At the HSE06 with spin-orbit coupling level, NaNpGeO6 (space group P312) shows a difference between the direct and fundamental band gaps (HSE06+SOC) of 0.02 eV and a HSE06 energy gap without minus with spin-orbit interaction of 0.26 eV.
At the r2SCAN+rVV10 level, NaCl-type caesium hydride shows a crystal density of 3.58 g/cm3, an energy above the convex hull of competing phases of 6 meV/atom and an E_coh of 1.85 eV atom⁻¹. Experiment gives it a density of 3.42 g/cm³ (cubic, 298 K) and a cohesive energy of 82 kcal/mol.
At the DFT (PBE) level, K2Mn3S4 (space group P2/c) shows a ΔHf of -0.9 eV atom⁻¹.
At the r2SCAN meta-GGA level, BaCuFeSe3 (space group C2221) shows a maximum on-site magnetic moment of 3.37 μ_B, a magnetization of 0.00 T and a min(E_non-FM) − EFM of -240 meV per magnetic atom.
According to r2SCAN meta-GGA, TaCo5 (space group F-43m) has a crystal density of 11.05 g/cm3, an E_coh of 5.28 eV atom⁻¹ and a DOS at EF of 0.998 per eV per atom.
At the HSE06 hybrid DFT level, Be3ScO3F3 (space group R3) shows an average volume per atom of 9 Å³ per atom.
According to r2SCAN meta-GGA, Ca2FeSbO6 (space group P21/c) has a crystal density of 5.04 g/cm3, an energy above the convex hull of competing phases of -7 meV/atom and an E_coh of 5.24 eV atom⁻¹.
At the r2SCAN meta-GGA level, AgPbVO4 (space group P-1) shows an average volume per atom of 19 Å³ per atom.